monoclinic Sr3Ca2Ti2O11 (C2/m)
functional: r²SCAN
theoretical density: 4.29 g/cm³
energy above the lowest-energy combination of other phases: 59 meV/atom
cohesive energy of the solid: 5.71 eV/atom

BaAl4 (I4/mmm)
functional: r²SCAN
theoretical density: 3.45 g/cm³
energy above the lowest-energy combination of other phases: -106 meV/atom
cohesive energy of the solid: 3.56 eV/atom
electronic DOS g(E_F): 0.23 per eV per atom
lab value: density = 3.54 g/cm³ (X-ray density)

2H-WS2 (P63/mmc)
functional: r2SCAN+D4
theoretical density: 7.53 g/cm³
energy above the lowest-energy combination of other phases: -921 meV/atom
lab value: density = 7.75 g/cm³ (tungstenite)

rocksalt ThGe
functional: GGA-PBE
theoretical density: 8.99 g/cm³
energy above the lowest-energy combination of other phases: -80 meV/atom
cohesive energy of the solid: 5.78 eV/atom
electronic DOS g(E_F): 0.32 per eV per atom
lab value: density = 9.17 g/cm³ (theoretical)

trigonal Bi2Sr2S5 (P-3m1)
functional: r2SCAN+rVV10
theoretical density: 5.22 g/cm³
energy above the lowest-energy combination of other phases: 57 meV/atom
cohesive energy of the solid: 4.02 eV/atom

hexagonal WN2 (P-6m2)
functional: r²SCAN
theoretical density: 12.32 g/cm³
cohesive energy of the solid: 6.21 eV/atom
lab value: WN2 (phase not stated): density = 7.7 g/cm³ (298 K)

rhombohedral Sr4LiN2I3 (R-3m)
functional: r2SCAN+rVV10
theoretical density: 4.82 g/cm³
energy above the lowest-energy combination of other phases: 6 meV/atom
cohesive energy of the solid: 3.68 eV/atom

hexagonal Ni3GeTe2 (P6_3/mmc)
functional: r2SCAN+rVV10
theoretical density: 7.70 g/cm³
energy above the lowest-energy combination of other phases: 6 meV/atom
cohesive energy of the solid: 4.22 eV/atom
electronic DOS g(E_F): 0.56 per eV per atom
lab value: density = 7.89 g/cm³ (hexagonal, X-ray density)

orthorhombic NiBeF6 (Pbca)
functional: r2SCAN+rVV10
theoretical density: 3.15 g/cm³
energy above the lowest-energy combination of other phases: 24 meV/atom
cohesive energy of the solid: 4.07 eV/atom

trigonal Cs2TeO3 (P321)
functional: r²SCAN
theoretical density: 4.59 g/cm³
energy above the lowest-energy combination of other phases: -121 meV/atom
cohesive energy of the solid: 3.64 eV/atom

AlTe2 (C2/m)
functional: r2SCAN+rVV10
theoretical density: 4.92 g/cm³
energy above the lowest-energy combination of other phases: 126 meV/atom
cohesive energy of the solid: 3.23 eV/atom

PdPtSi (C2/m)
functional: GGA-PBEsol
theoretical density: 12.02 g/cm³
electronic DOS g(E_F): 0.31 per eV per atom

monoclinic AlRb3S3 (C2/m)
functional: r²SCAN
theoretical density: 2.85 g/cm³
energy above the lowest-energy combination of other phases: -41 meV/atom
cohesive energy of the solid: 3.58 eV/atom

CaP3O8F (P21)
functional: r²SCAN
theoretical density: 2.65 g/cm³
energy above the lowest-energy combination of other phases: 5 meV/atom
cohesive energy of the solid: 5.37 eV/atom

rhombohedral IrMg2H7 (R-3m)
functional: r²SCAN
theoretical density: 4.07 g/cm³
energy above the lowest-energy combination of other phases: 3 meV/atom
cohesive energy of the solid: 3.07 eV/atom

tetragonal Ni3Sc2TbSb3 (I-4m2)
functional: GGA-PBEsol
theoretical density: 7.64 g/cm³

1T-HfS2 (P-3m1)
functional: r2SCAN+D4
theoretical density: 5.90 g/cm³
energy above the lowest-energy combination of other phases: -90 meV/atom
lab value: density = 6.03 g/cm³ (hexagonal, theoretical density)

hexagonal Pt3Hf (P6_3/mmc)
functional: r²SCAN
theoretical density: 19.70 g/cm³
cohesive energy of the solid: 6.97 eV/atom
electronic DOS g(E_F): 0.151 per eV per atom

C16 Al2Cu
functional: GGA-PBE
theoretical density: 4.36 g/cm³
energy above the lowest-energy combination of other phases: 23 meV/atom
cohesive energy of the solid: 3.63 eV/atom
electronic DOS g(E_F): 0.35 per eV per atom
lab value: density = 4.35 g/cm³

monoclinic ScMgNaBr6 (C2)
functional: r2SCAN+rVV10
theoretical density: 3.62 g/cm³
energy above the lowest-energy combination of other phases: 22 meV/atom
cohesive energy of the solid: 3.60 eV/atom

cubic CuI (F-43m)
functional: r2SCAN+rVV10
theoretical density: 6.02 g/cm³
energy above the lowest-energy combination of other phases: 26 meV/atom
cohesive energy of the solid: 2.96 eV/atom
lab value: CuI (marshite, F-43m): density = 5.63 g/cm³

defect chalcopyrite Ga2ZnS4 (I-4)
functional: r2SCAN+rVV10
theoretical density: 3.84 g/cm³
cohesive energy of the solid: 3.76 eV/atom
lab value: density = 3.8 g/cm³ (defect chalcopyrite, structure uncertain)

trigonal Ag7Pd2 (P-31m)
functional: r2SCAN+rVV10
theoretical density: 10.93 g/cm³
energy above the lowest-energy combination of other phases: 17 meV/atom
cohesive energy of the solid: 3.50 eV/atom
electronic DOS g(E_F): 0.28 per eV per atom

LaZrGe (I4/mmm)
functional: r2SCAN+rVV10
theoretical density: 6.51 g/cm³
energy above the lowest-energy combination of other phases: 34 meV/atom
cohesive energy of the solid: 5.51 eV/atom
electronic DOS g(E_F): 0.61 per eV per atom

tetragonal CuDyAs2 (P4/nmm)
functional: r²SCAN
theoretical density: 8.42 g/cm³
energy above the lowest-energy combination of other phases: -30 meV/atom
electronic DOS g(E_F): 0.19 per eV per atom

tetragonal HfZnCu2Te4 (I-42m)
functional: r2SCAN+D4
theoretical density: 6.48 g/cm³

tetragonal MgCs3H5 (I4/mcm)
functional: r²SCAN
theoretical density: 3.21 g/cm³
energy above the lowest-energy combination of other phases: -4 meV/atom
cohesive energy of the solid: 2.03 eV/atom

triclinic SnZnCsF5 (P-1)
functional: r²SCAN
theoretical density: 4.63 g/cm³
energy above the lowest-energy combination of other phases: 50 meV/atom
cohesive energy of the solid: 3.84 eV/atom

CsAlSiO4 (P63)
functional: r²SCAN
theoretical density: 3.69 g/cm³
energy above the lowest-energy combination of other phases: 23 meV/atom
cohesive energy of the solid: 5.90 eV/atom

tetragonal IrNpP (I4_1md)
functional: r²SCAN
theoretical density: 13.30 g/cm³
energy above the lowest-energy combination of other phases: -72 meV/atom
cohesive energy of the solid: 6.14 eV/atom
electronic DOS g(E_F): 0.47 per eV per atom

hexagonal Al2Pt2RaLi (P6_3/mmc)
functional: r2SCAN+rVV10
theoretical density: 8.84 g/cm³
energy above the lowest-energy combination of other phases: 21 meV/atom
cohesive energy of the solid: 4.66 eV/atom
electronic DOS g(E_F): 0.36 per eV per atom

orthorhombic TbNa3Cl6 (Pca2_1)
functional: r²SCAN
theoretical density: 2.82 g/cm³
energy above the lowest-energy combination of other phases: 5 meV/atom